DFT results

crystal	symmetry	case	experiment	functional	result
rock-salt TiN	-	(001) surface, film thickness 8.5 Å	bulk TiN (rock-salt (B1), Fm-3m): band gap 0 eV (a metal, no gap)	RPBE	calculated band gap 0.00 eV
MgO	Fm-3m	(001) surface, 10.5 Å film	MgO (Fm-3m): ionisation energy 6.7 eV (MIES)	vdW-DF-cx	IP 5.05 eV
BeZn2SSe2	P3m1	-	-	DFT (PBEsol)	formation energy from the elements -0.71 eV per atom
spinel ZnGa2O4	Fd-3m	neutral Ga vacancy, 28-atom cell	-	revPBE+D3	net spin magnetisation per cell 3 μ_B; largest atomic spin magnetic moment 0.446 μ_B
ZnP2O6	C2/c	(001) surface, film thickness 4.7 Å	-	DFT (PBE)	mean nearest-neighbour distance 1.567 Å; distance between the top and bottom atomic planes of the slab 6.343 Å; smallest interatomic separation 1.464 Å
Hf2SnS3Se3	-	ultrathin sheet	-	SCAN	IP 6.24 eV
C54 TiGe2	-	(001) surface, film thickness 10.9 Å	-	DFT (PBE)	mean density of states in a window of roughly ±0.2 eV centred on EF 0.770 states/eV per atom
Mg2Zn2SnSiO8	Imm2	-	-	AM05	effective mass of electrons 0.27 m_0